Computed values

At the DFT (LDA) level, a $\mathrm{Ga_{As}}$[0] center (site 3 of 4) in Ga$_{6}$AlAs$_{7}$ (Imm2) (calculated in a cell of 28 atoms) shows a computed HOMO-LUMO gap of 0.000 eV.
At the DFT-PBEsol level, a $\mathrm{N_{O}}$ center (site 6 of 8) in SnO$_{2}$ (P1) (12.5% N doping) shows a total spin moment per cell of 1 μ_B and a max. atomic spin moment m$_{s}$ of 0.611 μ_B.
At the DFT-r2SCAN level, the (11$\bar{2}$0) surface plane of BaIr$_{2}$PdGa$_{4}$ (R$\bar{3}$m) (film 4.3 angstroms in thickness) shows a surface energy of 1.05 J/m².
According to rigid-ion Morse (force field), Zn$_{6}$SiGe$_{2}$O$_{12}$ (P1) has a cell volume per atom of 12.9 Å³ per atom.
According to DFT-HSE06, a $\mathrm{In_{Mg}}$ center in MgRh$_{2}$Si (P4/mmm) (1/8 substitution) has a DOS near E$_{F}$ (about ±0.4 eV) of 0.220 states/eV per atom.
According to DFT-PBEsol, a neutral Ge vacancy (site 2 of 6) in SnSi6CGe6 (P1) (28-atom cell) (remark: doubtful: it relaxed to a cell whose proportions differ from the given one's by over 8%) has a DOS near E$_{F}$ (about ±0.4 eV) of 0.214 states/eV per atom.
At the PET-OMat-S (machine-learned potential) level, a $\mathrm{V_{Zn}}$[0] center (site 3 of 4) in Mg$_{2}$CdZn$_{4}$O$_{7}$ (R3m) (vs. pure elements, 42 atoms/cell) shows a ΔE$_{f}$ of 5.36 eV.
According to HISS, NaRuBi$_{2}$O$_{6}$ (P2$_{1}$/c) (remark: not the ground state) has a computed band gap of 1.95 eV.
According to PET-OMat-S (machine-learned potential), a $\mathrm{Mo_{Ga}}$[0] center in MoMnGaC (P6$_{3}$mc) (vs. pure elements, 32 atoms/cell) has a ΔE$_{f}$ of 1.33 eV.
According to SevenNet-0 (machine-learned potential), HfTa3 (P4/mmm) has a ΔH$_{mix}$ from the Im$\bar{3}$m end members Ta and Hf of 73.72 meV/atom.
According to DFT-r2SCAN, Pb3Sn2S3TeSe (Cm) (remark: doubtful: it includes the strain energy of another functional's geometry) has a ΔE$_{mix}$ vs. R3m Pb$_{3}$Sn$_{2}$S$_{3}$Se$_{2}$ and R3m Pb$_{3}$Sn$_{2}$S$_{3}$Te$_{2}$ of 5.617 meV/atom.
At the mBEEF level, a $\mathrm{V_{Si}}$[0] center in Ba$_{2}$SiSe$_{5}$ (Cm) (vs. pure elements, 32 atoms/cell) (remark: doubtful: it includes the strain energy of another functional's geometry) shows a ΔE$_{f}$ of 3.38 eV.
At the r2SCAN+rVV10 level, the (100) surface of Na2ZnPH (P21/m) (6.0 Å film) shows a surface energy of 0.38 J/m².
According to WC, a $\mathrm{Cu_{Mn}}$ center in MgMnC$_{2}$O$_{6}$ (R$\bar{3}$) (1/4 substitution) (remark: doubtful: it includes the strain energy of another functional's geometry) has an energy of substitution of 2.38 eV.
According to DFT-PBEsol, Ni6CoPt (P-6m2) has a DOS near E$_{F}$ (about ±0.4 eV) of 1.490 states/eV per atom, a spin polarization ratio near the Fermi energy of -66.04 %, a Hill-averaged shear modulus G$_{H}$ of 86.04 GPa, a Young's modulus (Voigt–Reuss–Hill average) of 230.2 GPa, a maximum zone-centre phonon frequency ω$_{max}$ of the modelled cell of 294.8 1/cm and a max. atomic spin moment m$_{s}$ of 1.881 μ_B.
At the r2SCANh level, a $\mathrm{Sn_{Mg}}$ center (4-fold site) in Mg$_{2}$SiO$_{4}$ (Cmc2$_{1}$) (1/20 substitution) shows a computed largest spacing between adjacent energy levels near the Fermi level of 3.559 eV and a computed HOMO-LUMO gap of 3.559 eV. Experiment gives undoped Mg2SiO4 (forsterite, Pnma) a band gap of 8.7 eV (300 K, normal-incidence specular reflectance).
According to DFT-PBEsol, FeCo$_{6}$Ni$_{5}$ (Immm) has a lattice parameter along the a axis of 3.451 Å, a cell parameter along the b axis of 7.040 Å, a cell parameter along the c axis of 10.34 Å, a mass per unit volume of 9.293 g/cc, a ⟨d$_{NN}$⟩ of 2.436 Å and a minimum nearest-neighbour distance of 2.430 Å.
According to r2SCAN+D3(BJ), a $\mathrm{Cu_{Zn}}$ center (6-fold site) in ordered inverse spinel Zn$_{2}$TiO$_{4}$ (1/8 substitution) has a total spin moment per cell of 1 μ_B and a max. atomic spin moment m$_{s}$ of 0.676 μ_B.
According to DFT-PBEsol, Zr$_{2}$V$_{2}$C$_{3}$N (C2/m) has a DOS near E$_{F}$ (about ±0.4 eV) of 0.423 states/eV per atom.
According to DFT-PBEsol, K4AgAu3C8 (Fmmm) has an average electron effective mass of 0.29 m_0.
At the optPBE-vdW level, a $\mathrm{V_{Ir}}$[0] center (13-fold site) in CrIr$_{2}$ (P$\bar{6}$2m) (calculated in a cell of 27 atoms) shows a DOS near E$_{F}$ (about ±0.4 eV) of 1.035 states/eV per atom.
At the DFT (LDA) level, the (110) surface plane of TaW$_{2}$Mo (F$\bar{4}$3m) (film 11.2 angstroms in thickness) (remark: doubtful: it includes the strain energy of another functional's geometry) shows a surface energy of 3.46 J/m².
According to vdW-DF-cx, the (110) surface of Heusler ScPd2Al (Fm-3m) (8.9 Å film) (remark: doubtful: it includes the strain energy of another functional's geometry) has a surface energy of 1.67 J/m².
At the vdW-DF-cx level, a $\mathrm{Ta_{Ti}}$ center in TiMoSTe$_{3}$ (P3m1) (1/4 substitution) (remark: doubtful: it includes the strain energy of another functional's geometry) shows an energy of substitution of 0.91 eV.